Computed values

[r2SCAN] amorphous InGaZnO4 (cooled at 3 K/ps), Ga atom (bonded to 4 O; 2.71 Å from the defect) at interstitial H (charge -1; as H on metal; nearest metals In at 1.9 Å, In at 2.0 Å, Ga at 2.7 Å, Ga at 2.8 Å and Zn at 3.0 Å) (remark: such values missed their lab check; a learned potential made the glass; usually not the lowest form at this charge): ⁷¹Ga QCC (C_Q) = -8.2 MHz, electric field gradient asymmetry parameter = 0.82